Calculations on cubic AlP (+4.5% shear strain between [110] and [001]) with r2SCAN+D3(BJ)-ATM yield a calculated minimum direct band gap of 3.628 eV. In the lab, unstrained AlP (cubic, F-43m) shows a smallest direct gap of 3.6 eV (4.2 K, at Γ point).
With r2SCAN+SOC, we obtain for monoclinic ordered Sn$_{0.25}$Ge$_{0.75}$O$_2$ in C2/m a calculated minimum direct band gap of 2.126 eV.
Calculations on orthorhombic CaO$_2$ in Pna2$_1$ (-1% biaxial strain in the (001) plane) with hybrid DFT (HSE06) yield a calculated minimum direct band gap of 5.859 eV.
With hybrid DFT (HSE06), we obtain for monoclinic CaAs$_2$S$_3$O in Cm a calculated minimum direct band gap of 2.006 eV.